Calculated properties

A Zr atom (bonded to 7 O at 1.98 to 2.39 Å; 2.9 Å from the defect's centre; 0.9 Å into the amorphous ZrO2 from the interface) at an O vacancy (charge +1; spin moment 1 μB; 2.8 Å into the amorphous ZrO2 from the interface) in a stack of amorphous ZrO2 on amorphous SiO2 was studied in PBEsol ΔSCF on HSE06 geometries (remark: atoms' shifts narrowly missed their lab check; one small model of the interface; includes a wider rearrangement of the stack; atoms move off their sites), where its Zr 3d core-level shift in the initial-state approximation, with respect to the same atom in the absence of the defect equals 0.19 eV and its final-state relaxation contribution to the Zr 3d BE shift vs. the same atom with no defect equals -0.81 eV.